r2SCAN+rVV10 run on monoclinic TiSbS₄ (space group P2/m) finished: D(E_F) with spin-orbit interaction = 0.39 per eV per atom
DFT-r2SCAN run on orthorhombic Sr₄GaTaO₈ (space group Cmmm) finished: a-axis hole effective mass = 1.0 m0, effective hole mass parallel to b = 2.0 m0, hole effective mass along the c axis = 14 m0
r2SCAN+U run on orthorhombic Ba₄FeRuO₈ (space group Cmmm) finished: principal EFG component V_zz at the Fe site = -9.86 ×10²¹ V/m², Fe quadrupolar asymmetry parameter η_Q = 0.01, principal EFG component V_zz at the Ru site = -1.67 ×10²¹ V/m², Ru quadrupolar asymmetry parameter η_Q = 0.21, Ru quadrupolar coupling constant C_Q (absolute value) = 18.6 MHz, Ru NQR frequency ν_NQR (highest line) = 5.54 MHz
r2SCAN+rVV10 run on monoclinic C₁₀H₁₄O₄Pd (space group P2₁/c) finished: average atomic basin volume of palladium from Bader analysis = 18.2 Å^3, average atomic basin volume of hydrogen from Bader analysis = 6.3 Å^3, average atomic basin volume of carbon from Bader analysis = 9.0 Å^3, average atomic basin volume of oxygen from Bader analysis = 14.6 Å^3